Calculated properties

With GLLB-SC, we obtain for orthorhombic barium hydride a computed minimum vertical band gap of 6.209 eV.
Calculations on Al3BP3As (space group Pmm2, orthorhombic) (+1% biaxial (001) strain at constant perpendicular cell length) with GGA-PBEsol yield a computed minimum vertical band gap of 0.613 eV.
Calculations on TlCu2InCl6 (space group R-3, rhombohedral) with SCAN0 yield a computed minimum vertical band gap of 3.841 eV.
With GGA-PBEsol, we obtain for orthorhombic lanthanum tantalate (uniaxial strain ∥ [010]: +2%, transverse dimensions constant) a computed minimum vertical band gap of 3.637 eV.